HSE06 gives Ga₂(TeO₃)₃·3H₂O [R3c] a calculated least direct gap of 5.30 eV, a calculated band gap with spin-orbit coupling of 5.26 eV and a calculated least direct gap with spin-orbit coupling of 5.26 eV.

r2SCAN gives La2NbIr3Ge4 [P-4m2] a resistivity times mean free path along worst axis of 29.5 ×10⁻¹⁶ Ω m².

r2SCAN gives Sr2Mg2Zn [C2/c] an interband ε2 (3 eV) of 4.9 and an interband ε2 (5 eV) of 2.3.

r²SCAN+rVV10 gives C₆H₁₄O₆ [P2₁] a mean Bader basin volume (C) of 6.4 Å³, a mean Bader basin volume (H) of 4.3 Å³ and a mean Bader basin volume (O) of 15.1 Å³.

r2SCAN gives TaNb6Al [Pm-3] a mean Bader basin volume (Ta) of 20.0 Å³, a mean Bader basin volume (Nb) of 17.7 Å³ and a mean Bader basin volume (Al) of 16.7 Å³.

r2SCAN gives Ac₂PH₂I [P3̄m1] a calculated least direct gap of 2.15 eV and a calculated band gap with spin-orbit coupling of 1.94 eV.

r2SCAN gives La5YGa6 [Cmmm] a unscreened plasma energy of free electrons of 3.35 eV, a least unscreened plasma energy over polarisations of 3.19 eV, a lowest plasmon of 12.68 eV, a plasmonic quality −ε1/ε2 at 633 nm of 0.23, a sunlight absorbed by an opaque piece of 37 % and a daylight through a 10 nm film of 17 %.

r²SCAN+rVV10 gives GaTi4Te8 [F-43m] a states at the Fermi level per eV per atom of its element (Ga 4s) of 0.002, a states at the Fermi level per eV per atom of its element (Ga 4p) of 0.004, a states at the Fermi level per eV per atom of its element (Ti 3d) of 0.38, a states at the Fermi level per eV per atom of its element (Te 5s) of 0.001 and a states at the Fermi level per eV per atom of its element (Te 5p) of 0.026.

r2SCAN gives EuRuOsP₂ [I4̄m2] a volume of 17.6 Å³/atom.

r2SCAN gives Sc₄MgCu₂Ag [R3̄m] a nearest neighbours (Sc–Ag) of 2.83 Å, a nearest neighbours (Sc–Cu) of 2.83 Å and a nearest neighbours (Sc–Mg) of 2.95 Å.

r2SCAN predicts that weberite-type La₃TaO₇ has an elastic constant (C11) of 260 GPa, an elastic constant (C12) of 94.4 GPa, an elastic constant (C13) of 116 GPa, an elastic constant (C22) of 176 GPa, an elastic constant (C23) of 51.0 GPa and an elastic constant (C33) of 262 GPa.

r2SCAN gives ordered Mg₀.₅Zn₁.₅Au [Immm] a permittivity at 633 nm (ε1) of -13 and a permittivity at 633 nm (ε2) of 21.

r2SCAN gives Ga5Al6 [C2/m] a plasma frequency of 9.05 eV, a rms Fermi velocity of 12.1 ×10⁵ m/s, a resistivity times mean free path of 7.68 ×10⁻¹⁶ Ω m², a lowest plasma frequency of 8.26 eV, a highest plasma frequency of 9.44 eV and a resistivity times mean free path along best axis of 7.12 ×10⁻¹⁶ Ω m².

r2SCAN predicts that Ba₂Fe₂Ge₂N [C2/m] has an elastic constant (C44) of 23.0 GPa, an elastic constant (C55) of 26.6 GPa, an elastic constant (C66) of 33.2 GPa, an elastic constant (C15) of -6.2 GPa, an elastic constant (C25) of 7.8 GPa and an elastic constant (C35) of -6.9 GPa.

r2SCAN predicts that La₃Pd₄Ag₂ [C2/m] has an electrons per atom (filled shells, La 5d) of 2.0, a band centre from the Fermi level (filled shells, La 5d) of -2.38 eV, an electrons per atom (filled shells, La 4f) of 0.2, a band centre from the Fermi level (filled shells, La 4f) of -2.27 eV, an electrons per atom (filled shells, Pd 4d) of 9.3 and a band centre from the Fermi level (filled shells, Pd 4d) of -2.98 eV.

r²SCAN+rVV10 predicts that ZnInGaTe2S2 [C2] has a bulk over shear modulus of 1.87, a longitudinal sound speed of 3.73 km/s, a transverse sound speed of 2.09 km/s, a mean sound speed of 2.32 km/s, a Debye temperature of 230 K and a minimum lattice thermal conductivity of 0.49 W/(m K).

r²SCAN+rVV10 predicts that Ni₅AsSe₂ [I4/mmm] has an electrons per atom (filled shells, Se 4p) of 4.4 and a band centre from the Fermi level (filled shells, Se 4p) of -4.30 eV.

r2SCAN predicts that Cu3AsSe4 [I-42m] has a mean Bader charge (Cu) of 0.44 e, a mean Bader charge (As) of 0.56 e and a mean Bader charge (Se) of -0.47 e.

r2SCAN predicts that AgH₂As₃O₉ [P1̄] has a nearest neighbours (H–O) of 0.98 Å, a nearest neighbours (As–O) of 1.63 Å and a nearest neighbours (Ag–O) of 2.34 Å.

r²SCAN+rVV10 predicts that TlSe-type TlS has a distance to the next valence band of 1.20 eV.

r²SCAN+rVV10 shifted to the HSE06 gap predicts that C₁₂H₉ClN₂O₄S [Cc] has a refractive index at long wavelengths of 1.82, an electronic permittivity of 3.33, a refractive index at 589 nm of 1.89, a birefringence at long wavelengths of 0.357, a birefringence at 589 nm of 0.407 and a Abbe number of 15.

r²SCAN+U predicts that CuPtF6 [Cc] has an electrons per atom (filled shells, Cu 3d) of 9.1, a band centre from the valence band top (filled shells, Cu 3d) of -3.47 eV, an electrons per atom (filled shells, Pt 5d) of 7.4, a band centre from the valence band top (filled shells, Pt 5d) of -3.22 eV, an electrons per atom (filled shells, F 2p) of 5.6 and a band centre from the valence band top (filled shells, F 2p) of -3.70 eV.

r2SCAN predicts that NdPuZn₂Sb₂O₂ [P4mm] has a nearest neighbours (Pu–O) of 2.34 Å, a nearest neighbours (Nd–O) of 2.39 Å and a nearest neighbours (Zn–Sb) of 2.70 Å.

r²SCAN+U gives Ni2HTeO6 [P1] a volume of 10.4 Å³/atom.